ordered In0.25Al0.75P0.5As0.5 in Cm, substitutional Sb impurity at the P site (Sb_P) (next to 3 Al and 1 In), 1 in 8; MACE-MPA-0 (machine-learned potential); energy of substitution: 0.9 eV
ZnNiRhHf in I-4m2, substitutional Mo impurity at the Hf site (Mo_Hf), 1 in 8; r²SCAN; energy of substitution: 2.1 eV
Sr2TeI2 in P-3m1, substitutional Sb impurity at the Te site (Sb_Te), 1 in 7; PET-OMat-S+D3(BJ) (machine-learned potential); energy of substitution: 2.1 eV
InFeB2O6 in R-3, Al substituting for In, 1 in 4; HSE06 (remark: not the ground state; doubtful: it includes the strain energy of another functional's geometry); energy of substitution: -2.8 eV
BiSb3Te3 in C2/m, Se substituting for Te (next to 3 Bi and 3 Sb), 1 in 18; MS-B86bl (remark: doubtful: it includes the strain energy of another functional's geometry); energy of substitution: -0.1 eV
titanium disilicide (TiSi2) in P3212, substitutional Pb impurity at the Ti site (Pb_Ti), 1 in 9; SevenNet-0 (machine-learned potential); energy of substitution: 4.8 eV
ordered HfTaS0.5Se3.5 in P3m1, substitutional Nb impurity at the Ta site (Nb_Ta) (next to 3 S and 3 Se), 1 in 6; MACE-MPA-0 (machine-learned potential) (remark: doubtful: it includes the strain energy of another functional's geometry); energy of substitution: 0.0 eV
cadmium cyanamide (CdCN2) in R-3m, substitutional Pt impurity at the Cd site (Pt_Cd), 1 in 16; vdW-DF (remark: doubtful: it includes the strain energy of another functional's geometry); energy of substitution: 3.0 eV
palmierite-type Nb2Ba3O8 in R-3m, substitutional Bi impurity at the Nb site (Bi_Nb), 1 in 4; optPBE-vdW; energy of substitution: 8.0 eV
TaHf3Sc4N8 in R-3m, substitutional P impurity at the N site (P_N) (next to 3 Hf and 3 Sc), 1 in 16; r²SCAN (remark: doubtful); energy of substitution: 3.9 eV
Sr4YSe5 in I4/m, Zr substituting for Sr, 1 in 16; HSE06; energy of substitution: 2.6 eV
MoCo2Si3 in R3m, substitutional Sb impurity at the Si site (Sb_Si) (site 1 of 3), 1 in 12; HSE06 (remark: doubtful: it includes the strain energy of another functional's geometry); energy of substitution: 2.0 eV
Co8WNb2Ta in P3m1, substitutional vanadium impurity at the Nb site (next to 12 Co, 1 Nb and 3 W), 1 in 6; r²SCAN; energy of substitution: 0.3 eV
BaSb2Al2O7 in R32, Ga substituting for Al, 1 in 8; r2SCAN+D3(BJ) (remark: doubtful: it includes the strain energy of another functional's geometry); energy of substitution: 3.3 eV
Co2BaN2 in I4/mcm, substitutional B impurity at the N site (B_N), 1 in 12; PBEsol; energy of substitution: 1.7 eV
Zn3Se2Te in P3m1, P substituting for Se (site 1 of 2), 1 in 8; HSE06 (remark: doubtful: it includes the strain energy of another functional's geometry); energy of substitution: 2.1 eV
Ag3Pt in Pm-3m, substitutional Sc impurity at the Ag site (Sc_Ag), 1 in 24; PBEsol; energy of substitution: -2.7 eV
ordered Hg0.25Zn0.75Te in Pmm2, substitutional Br impurity at the Te site (Br_Te) (next to 2 Hg and 2 Zn), 1 in 16; r2SCAN+SOC (remark: doubtful: it includes the strain energy of another functional's geometry); energy of substitution: 0.3 eV
Ni7CoSi2Ge2 in Pm, substitutional Al impurity at the Ni site (Al_Ni) (next to 1 Co, 1 Ge, 7 Ni and 4 Si), 1 in 14; optB88-vdW (remark: doubtful: it includes the strain energy of another functional's geometry); energy of substitution: 0.7 eV
Ruddlesden-Popper Mn2Sr3O7, substitutional Fe impurity at the Mn site (Fe_Mn), 1 in 8; PBEsol (remark: not the ground state); energy of substitution: 1.4 eV
SnGeSi4 in P-3m1, substitutional Ga impurity at the Sn site (Ga_Sn), 1 in 6; MACE-MPA-0 (machine-learned potential); energy of substitution: -0.4 eV
GaNb3C2 in P63/mmc, substitutional Sc impurity at the Nb site (Sc_Nb) (3-fold site), 1 in 24; r2SCAN+SOC (remark: doubtful: it includes the strain energy of another functional's geometry); energy of substitution: -0.5 eV
Sb2Se2Te in R3m, Fe substituting for Sb (next to 3 Se and 3 Te), 1 in 14; HSE06 (remark: doubtful: it includes the strain energy of another functional's geometry); energy of substitution: -0.1 eV
orthorhombic BeSiN2 in Pna21, Na substituting for Si, 1 in 8; r²SCAN; energy of substitution: 9.3 eV